DFT-PBE gives orthorhombic AgPt (space group Pmmn, No. 59) (periodic 4/4 multilayer) a mean separation ⟨d⟩ between platinum and its 12 closest neighbors of 2.836 Å. DFT-PBEsol predicts that monoclinic CoPtNi2 (space group P2/m, No. 10) has a mean separation ⟨d⟩ between platinum and its 12 closest neighbors of 2.553 Å.